First-principles data

crystal	case	method	net Hirshfeld charge on the Mn atom [e]	Hirshfeld (stockholder) charge of coordinated OH [e]	summed Hirshfeld atomic charges of the hexafluoroacetylacetonato ligand [e]	Hirshfeld spin density on Mn	spin population (Hirshfeld) of the hydroxido ligand	Hirshfeld spin population of the hexafluoroacetylacetonate ligand
gaseous Mn(OH)(hfac)⁻	quintet, anion of: (hexafluoroacetylacetonato)(hydroxo)manganese	ωB97X-D3(BJ)	0.47	-0.38	-1.09	4.60	0.12	-0.72